Computed values

Formula	Space group	System	Method	50% thermal conductivity accumulation frequency at 100 nm grain size [1/cm]	90% thermal conductivity accumulation frequency at 100 nm grain size [1/cm]
In2 Se2 Te2 Zn1	P1	at 600 K	r2SCAN+rVV10	35	63